formula, space group, method, calculated band gap [eV]
CBrN, Imm2, r2SCAN+D4, 5.3